Calculated properties

At the PBE0-D3(BJ)/SMD//B3LYP-D4 level, the wet-chemical oxidation of the Ge-Ge bond in a Ge(GeH3)(OH)F-GeH3 cluster representing germanium by aqueous PAA (peracetic acid) (3 further explicit waters, etchant at 1 mol/L, multistep oxidation) (remark: this method missed its lab check; B3LYP-D4 and ωB97M-V disagree, so the saddle may be misplaced; ωB97M-V's barriers for Ge and SiGe are far above those from measured etch rates) shows a Gibbs energy barrier at 25 °C (largest rise from the reactants or any minimum reached first) of 85.5 kJ/mol and a log10 of the Eyring rate per bond in s⁻¹ (25 °C, 1 mol/L of etchant) of -2.2.

At the r2SCAN level, a P substitutional on C complexed with a Sc substitutional on Si in 4H-SiC [P63mc] (4H polytype, charge 0, on the C site with 4 Si at 1.89 Å and the Si site with 4 C at 1.88 to 1.89 Å) (remark: such values missed their lab check) shows an initial-state C 1s binding-energy shift from the perfect crystal (mean over 3 atoms 2.4 Å from the defect's centre) of -1.00 eV, an initial-state Si 2p binding-energy shift from the perfect crystal (mean over 3 atoms 2.8 Å from the defect's centre) of 0.01 eV, an initial-state C 1s binding-energy shift from the perfect crystal (mean over 4 atoms 3.4 Å from the defect's centre) of 0.06 eV, an initial-state C 1s binding-energy shift from the perfect crystal (one atom 3.6 Å from the defect's centre) of 0.75 eV, an initial-state Si 2p binding-energy shift from the perfect crystal (mean over 3 atoms 3.6 Å from the defect's centre) of -0.07 eV and an initial-state Si 2p binding-energy shift from the perfect crystal (one atom 4.5 Å from the defect's centre) of 0.24 eV.